[r2SCAN+rVV10] monolayer of Al2S2Se adopting the α-In2Se3 structure, layer sequence Se–Al–S–Al–S from top to bottom, uniform polarization switching at frozen lattice from the bottom-fourfold, top-sixfold state, s is the path length over every atom, polar form with fourfold metal below (remark: not checked against measurements): height of the middle anion above the metals' mean at s = 2.36 Å = -0.02 Å, height of the middle anion above the metals' mean at s = 2.72 Å = -0.11 Å, height of the middle anion above the metals' mean at s = 3.07 Å = -0.19 Å, height of the middle anion above the metals' mean at s = 3.43 Å = -0.25 Å, height of the middle anion above the metals' mean at s = 3.77 Å = -0.29 Å, height of the middle anion above the metals' mean at s = 4.1 Å = -0.32 Å